Calculated properties

| compound | system | functional | remark | result |
|---|---|---|---|---|
| corundum (alumina) | aluminum-site chromium (Cr_Al), charge -1, spin 2, about C1 symmetry, nucleus: Al with 6 O at 1.81 to 1.99 Å, 3.2 Å from the atom with the most spin | r2SCAN on HSE06 geometries | - | quadrupole coupling constant C_Q(²⁷Al) -3.27 MHz; site spin magnetisation (Voronoi-cell integration) 0.003 electrons |
| hafnon (hafnium silicate) | interstitial vanadium diffusion, path: the lowest for long-range travel along one line, charge +2 | HSE06 | not checked against measurements | activation energy for migration 1.01 eV; activation volume for migration (positive when the barrier increases with pressure) 2.6 Å^3 |
| single Co adatom on the Cu_0.75Sb_0.25 top layer of Cu(111) | - | r2SCAN+rVV10 | this method missed its lab check on metal adatoms; the added element's arrangement is assumed | ΔE_ads from the free atom (negative = exothermic) -2.906 eV |
| amorphous ternary oxide containing indium and gallium in a mole ratio of 1 to 5 | O atom (bonded to 3 Ga; 3.03 Å from the defect) at an O vacancy holding one H (charge +1; as H on metal; the missing O was bonded to 4 Ga; nearest metals Ga at 1.9 Å, Ga at 2.2 Å, Ga at 2.3 Å, Ga at 2.5 Å and Ga at 3.3 Å) | LAK on r2SCAN geometries | such values missed their lab check; a learned potential made the glass | ¹⁷O QCC (C_Q) 4.62 MHz |
| amorphous SiO2 with 4.1 OH per nm² | band of the Si-O stretch of O bonded to Ru and Si (one mode per cell) at the reacting site before the step O-H* + O-Ru(C5H5)* → (O)2Ru* + CpH (earlier: RuCp2 binds at O-H and loses Cp as CpH), 1.5 nm² cell | rev-vdW-DF2 | one small patch, and a learned potential made the glass | average bond length for the stretching mode 1.590 Å |
| surface of amorphous HfO2, initially bare, where 0.8 O per nm² are each replaced by 2 F | recoil ejection of HfF from the surface, outward-normal kick to the whole HfF group incl. shared ligands, 5 Hf-O and 1 F-Hf bonds to the surface, Hf 1.08 Å below the highest atom, 1.19 nm² cell, 0 K | r2SCAN+rVV10 on r2SCAN geometries | not checked against measurements; a learned potential made the glass | energy cost of removing a neutral HfF group with both fragment and surface held rigid 20.99 eV |
| low-density a-InGaZnO4 model with ρ = 5.24 g·cm⁻³ | H atom (neighbours Ga at 1.72 Å (which has 4 O), Zn at 1.74 Å (3 O); nearest O at 2.48 and 2.61 Å) at an O vacancy holding one H (charge 0; as H on metal; the missing O was bonded to 2 Ga and 1 Zn; nearest metals Ga at 1.7 Å, Zn at 2.0 Å, Ga at 2.3 Å, Zn at 3.0 Å and Zn at 3.4 Å) | HSE06 on r2SCAN geometries | not checked against measurements; a learned potential made the glass; it may ionize in a larger cell; this form is never the stable one in HSE06 | isotropic part of the ¹H hyperfine tensor 8.1 MHz; ¹H hyperfine interaction along the principal axis of weakest coupling 6.9 MHz; ¹H hyperfine coupling tensor principal component (intermediate in magnitude) 7.3 MHz; principal value of A(¹H) with the largest magnitude 10.1 MHz |
| amorphous In-Ga-Zn oxide (In:Ga:Zn = 4:1:1) | In atom (bonded to 5 O; 2.45 Å from the defect) at an O vacancy (charge 0; the missing O was bonded to 4 In; nearest metals In at 1.8 Å, In at 2.0 Å, In at 2.4 Å, In at 2.7 Å and In at 3.6 Å) | r2SCAN | such values missed their lab check, which had only other elements; a learned potential made the glass; it may ionize in a larger cell; the sign means little, as η is near 1 | C_Q(¹¹⁵In) -247 MHz; electric field gradient asymmetry parameter 0.94 |
| clean wz-ZnO(10-10) surface | Cl atom (in BCl2; bonded to B, and to Zn of the surface) of reacted BCl3 (split into BCl2 (on O and Zn) and Cl (on Zn)), adsorption density 0.75 nm⁻² | r2SCAN on r2SCAN+rVV10 geometries | other products may be lower | ground-state q_Bader(Cl) -0.68 e; net Bader charge of the core-ionized chlorine atom, core-hole charge included 0.03 e; adsorbate Bader electron gain in the core-hole state (overstates charge transfer) 0.21 |
| Si3Ge (P-4m2) with Sb on 1.56% of the Ge sites (1.9×10²⁰ cm⁻³) | ordered alloy, periodic array of neutral dopants, at the undoped r2SCAN lattice, no spin-orbit coupling | r2SCAN | the same calculation in HSE06 missed its lab check | conductivity effective mass along c (pristine host, rigid-band model, same electron density) 0.311 m₀; free-carrier optical mass for light polarized perpendicular to c (rigid-band host, equal electron concentration) 0.581 m₀ |
| CF2C(O)CC(CF)O* → CC(O)CC(CF2)O* + F* on Al/Cu-terminated η2-CuAl(001) (axes b < c < a) | - | rev-vdW-DF2 | not checked against measurements | Δ_rE for separately adsorbed species -2.36 eV |
| interstitial O near the interface of amorphous Al2O3 on amorphous In3GaZn2O8 | 2.8 Å into the amorphous In3GaZn2O8 from interface 1, bonded to 1 In + 1 O + 1 Zn at charge +2, bonded to 1 Al + 2 In + 1 Zn at charge -2 | TASK | one site in one model; the glass itself may hold the carrier; not converged with the cell's size; the same calculation in HSE06 missed its lab check | (+1/0) charge transition level above the VBM of amorphous In3GaZn2O8 0.41 eV |